- HF-assisted SiF3-NHSiH3 + H2O reaction (aqueous Si–N cleavage, silicon nitride cluster model), 3 added explicit waters, c(etchant) = 1 mol/L, along the associative path: LC-ωPBE-D3(BJ)/SMD//B3LYP-D4 (remark: this method missed its lab check; in ωB97M-V/SMD it lies below a neighboring minimum, so is no barrier from that side; the vibrations don't confirm a saddle) Gibbs energy of the first transition state relative to the separated reactants (Si-O forms, 25 °C) 30.8 kJ/mol